## [Ru(C₃H₁₀N₂)(H₂O)₄]3+ (solvent: water), octahedral, doublet, ligand bound by 2 amine N; ligand, in any protonation state: 1,3-diaminopropane
B3LYP-D4/C-PCM with 12 explicit outer waters results
d_av(Ru–N_amine): 2.079 Å
average Ru–OH₂ bond length: 2.075 Å
total number of HBs donated to the outer solvating waters: 9
number of H-bonds accepted by the solute from the outer waters: 1

## aqueous [Ru(NH2OH)(OH)(H2O)4]²⁺, octahedral, doublet, ligand bound by 1 amine N, protonated at O on N; ligand, in any protonation state: hydroxylamine
B3LYP-D4/C-PCM with 12 explicit outer waters results
remark: a structure keeps a stray imaginary mode
d_av(Ru–N_amine): 2.065 Å
average Ru–O(hydroxide) bond length: 1.972 Å
average Ru–OH₂ bond length: 2.091 Å
total number of HBs donated to the outer solvating waters: 10
number of H-bonds accepted by the solute from the outer waters: 4